Task: estimate the PBE result for a (11-20)-oriented WN₂ surface (P6₃/mmc, no. 194) (7.3-Å-thick slab).
Answer: specific surface energy 3.30 J m-2

Task: estimate the PBEsol result for MoAlGe (P3₂12, no. 153).
Answer: lattice parameter a 4.801 Å and cell length c 6.665 Å

Task: estimate the PBEsol result for a (001)-oriented RuPdSi₂ surface (P2₁, no. 4) (9.4-Å-thick slab).
Answer: average nearest-neighbor distance 2.410 Å, vertical distance between the film's topmost and bottommost nuclei 8.225 Å and separation of the closest pair of atoms 2.388 Å

Q: What does HSE06@PBE give for a (010)-oriented Ga₃P₂As surface (Imm2, no. 44) (5.8-Å-thick slab)?
A: The calculated Eg (direct) is 1.604 eV.